rev-vdW-DF2 on r2SCAN+rVV10 geometries predicts that single chromium adatom on a suspended pristine graphene membrane (remark: the same calculation in r2SCAN+rVV10 missed its lab check) has an E_bind at the most favourable binding site, free-atom reference, positive when bound of 0.41 eV and a penetration transition-state energy vs. free atom of 6.73 eV.
HISS gives Sc on Si's site in diamond cubic Si [Fd-3m] (net spin 1 μB at charge 0 and 0 μB at charge -1) (remark: this method missed its lab check) an E(1-/0) - E_VBM of 0.48 eV and an E_CBM - E(1-/0) of 0.94 eV.
r2SCAN on r2SCAN+rVV10 geometries predicts that a surface O atom (bonded to H and Si, and to Hf of the adsorbate; donating an H bond to O; 0.1 Å above the adsorbate-free surface's top heavy atom) beside the adsorbed product of the step O-H* + HfCl4 → O-HfCl3* + HCl on α-quartz SiO2(0001) with 9.7 geminal silanols per nm² (coverage 0.70 per nm²) (remark: the product may have lower forms) has a ground-state partial charge on O from Bader analysis of -1.50 e and a net Bader charge of the core-ionized oxygen atom, core-hole charge included of -0.93 e.
HSE06-D3//r2SCAN+rVV10 gives PhSH adsorbed on amorphous HfO2 with 6.7 OH per nm² (molecular adsorption, coverage 0.84 nm⁻²) (remark: not checked against measurements; one small patch, and a learned potential made the glass) an energy of adsorption, negative when adsorption is favorable of -1.26 eV.